First-principles data

We ran r2SCAN meta-GGA on CdZn3S2Te2 in Cmm2 (+1% uniaxial strain along [001]) and found that its calculated band gap is 1.14 eV.
We ran HSE06@PBE on ordered BaHf₀.₅Zr₀.₅O₃ in P4/mmm (under uniaxial strain of +1.5% in the [100] direction) and found that its calculated band gap is 5.01 eV.
We ran optB88-vdW on ordered Cd₀.₅Mg₀.₅SnO₂ in P4mm and found that its calculated band gap is 0.43 eV.
When HfO2 in P42/nmc is calculated with GW (G0W0@PBE), the calculated band gap is 6.33 eV. In the lab, HfO2 (phase not stated) shows a band gap of 6.0 eV.
When In₂AuSb₃ in Imm2 is calculated with HSE06+D3(BJ)-ATM, the calculated band gap is 0.00 eV.
When Ge₂Au₂Te₅ in P3̄m1 is calculated with HSE06 hybrid DFT, the calculated band gap is 0.00 eV.
We ran DFT (PBEsol) on ordered Sr₀.₅Ca₁.₅ZnN₂ in Amm2 and found that its calculated band gap is 0.69 eV.
When NbZr2TiO8 in C2/m is calculated with r2SCAN meta-GGA, the calculated band gap is 0.00 eV.
When Mg₂SiO₄ in Fd3̄m is calculated with HSE06@PBE, the calculated band gap is 6.93 eV. As measured, Mg2SiO4 (forsterite, Pnma) has a band gap of 8.4 eV (single crystal).
When thortveitite-type Mg₂As₂O₇ ((010) biaxial strain, ε = -1.5%) is calculated with PBE0@PBE, the calculated band gap is 5.90 eV.
When Cd₅HgSe₂Te₄ in P3m1 is calculated with HSE06 hybrid DFT, the calculated band gap is 0.60 eV.
We ran optB88-vdW on Ge₂Bi₂Te₅ in Cm ((010) biaxial strain, ε = +3%) and found that its calculated band gap is 0.30 eV.